First-principles data

crystal  symmetry  system  theory  remark  result
ordered Ti2PdSi1.5Ge0.5  Amm2, #38  -  GGA-PBEsol  -  B0 165 GPa
TiFe3Al2  P4/mmm, #123  -  HISS  -  DOS within ~0.2 eV of EF 0.156 states/eV per atom; near-EF spin polarization -4.66 %; maximum local spin moment 2.575 μB
VCo2Si3  R3m, #160  (11-20) face, 7.5-Å-thick slab  HSE06 hybrid DFT  -  WF 4.8 eV
Mg3S2Se  Immm, #71  -  GGA-PBEsol  -  volume 18 Å³/atom
Mg3Y3PtPd2  P31m  neutral Mg-on-Pd antisite, 54-atom cell, from the pure elements  DFT-LDA  doubtful: it includes the strain energy of another functional's geometry  energy of formation 2.0 eV
In4Ga3Sb7  R3, #146  substitutional Te on the Sb site (site 2 of 3), 1 in every 14 substituted  GGA-PBEsol  -  calculated gap between the highest occupied and lowest unoccupied levels 0.000 eV
ordered Sc0.4In0.4Ga0.2N  Immm, #71  neutral Ga-on-Sc antisite, relative to the pure elements, supercell of 30 atoms  r2SCAN+SOC  doubtful: it includes the strain energy of another functional's geometry  energy of formation 4.0 eV
ordered W0.5Mo0.5Si2C3  P3m1, #156  substitutional Al on the Si site (site 1 of 4), 1 in every 16 substituted  GGA-PBEsol  -  substitutional energy 0.7 eV
Hf2FeIn  P4/mmm, #123  (110) face, 6.4-Å-thick slab  r2SCAN meta-GGA  -  ⟨dNN⟩ 2.707 Å; film thickness measured between the outermost atomic centers 4.483 Å; shortest interatomic distance 2.518 Å
NiAu4Zn3  P4/mmm, #123  -  PET-OMat-S (machine-learned potential)  -  B0 120 GPa
MgCd2SSe2  Imm2  (100) surface, 12.6 Å film  PBEsol+D3(BJ)  -  ionization potential 5.9 eV
NbSn3S8  -  neutral Sn vacancy (site 2 of 2) in a sheet, 36-atom cell, from the pure elements  r2SCAN meta-GGA  -  energy of formation 4.3 eV
Ta6Mo5Co  Immm  neutral Mo vacancy (site 3 of 3), 24-atom cell  DFT-LDA  -  DOS within ~0.4 eV of EF 0.733 states/eV per atom
Y2Sc3In2N7  R3m, #160  -  r2SCAN meta-GGA  -  calculated maximum bandgap in the neighbourhood of the Fermi energy 1.067 eV; calculated gap between the highest occupied and lowest unoccupied levels 1.067 eV
MgIr2O6  P42/mnm, #136  neutral Mg vacancy, 36 atoms/cell  MS0  -  DOS within ~0.4 eV of EF 0.478 states/eV per atom
RaCa2As2  P-3m1, #164  (10-11) face, 11.2-Å-thick slab  DFT-LDA  doubtful: it includes the strain energy of another functional's geometry  γ_surf 0.5 J/m2
Ti8PbSi3N4  R-3m, #166  -  GGA-PBEsol  -  ΘD (elastic) 393.6 K
Ba2AuP  -  (110) slab, ~8 Å thick, indexed on the ordered crystal's axes, outermost P replaced by As  HSE06 hybrid DFT  -  E_vac − E_CBM 2.5 eV
BaIrIn2  Cmcm, #63  (001) face, 16.1-Å-thick slab  HSE03+SOC  -  calculated band-gap energy 0.0 eV
AgCoCl3  Cmc21, #36  -  GGA-PBEsol  not the ground state  calculated band-gap energy 0.3 eV
CaY2In9  P4/mmm, #123  substitutional Ag on the In site (site 1 of 4), 1 in every 18 substituted  r2SCAN meta-GGA  -  substitutional energy 0.2 eV
CoCu3Sn6  P21/c  (001) surface, 4.6 Å film  r2SCAN meta-GGA  -  γ_surf 0.7 J/m2
AlNbCN  P3m1, #156  (11-20) face, 6.4-Å-thick slab  HSE06 hybrid DFT  -  ionization potential 4.2 eV
Hf4Zr4CN7  Cm, #8  neutral interstitial O, 48 atoms/cell  GGA-PBEsol  -  DOS within ~0.4 eV of EF 0.273 states/eV per atom